Simulation summary

AlScN₂ (C2/m, no. 12), (100)-plane biaxial strain: -1.5%
functional: SevenNet-l3i5 (machine-learned potential)
E(ε) − E(0): 7.201 meV per atom
average in-plane stress (tensile positive): -7.761 GPa

chalcopyrite CuBSe₂ (I4̄2d, no. 122), uniaxial [001] strain of -4.5%, laterally clamped
functional: PET-OMAD-S+D3(BJ) (machine-learned potential)
E(ε) − E(0): 14.35 meV per atom
uniaxial stress (tension positive): -6.535 GPa

BaScLiSSe₂ (Cmcm, no. 63), (100)-plane biaxial strain: +1%
functional: r2SCAN+D3(BJ)-ATM
E(ε) − E(0): 1.607 meV per atom
average in-plane stress (tensile positive): 1.097 GPa

MoTe₂ (P6̄m2, no. 187), under biaxial strain of +3% in the (0001) plane, other dimensions fixed
functional: DFT-LDA
E(ε) − E(0): 20.92 meV per atom
average in-plane stress (tensile positive): 4.037 GPa